Computed values

crystal; symmetry; theory; result; lab value
anti-bixbyite Mg3N2; -; r2SCANh; "calculated smallest direct band-gap energy E_g,dir 2.88 eV; theoretical density 2.76 g/cc; decomposition energy (negative if stable) -371 meV atom⁻¹"; band gap 2.8 eV (anti-bixbyite), density 2.71 g/cm³ (specific gravity)
Pd2S3; Pmmn; HSE06; calculated smallest direct band-gap energy E_g,dir 1.22 eV; -